Sn on Ga's site with added H near the interface of amorphous SiO2 on β-Ga2O3(-201) (2.6 Å into the β-Ga2O3 from interface 1) was studied in HISS (remark: one site in one model; includes a wider rearrangement of the stack; the same calculation in HSE06 missed its lab check), where its defect transition energy (+2/0) measured upward from the top of the β-Ga2O3 valence band equals 4.37 eV.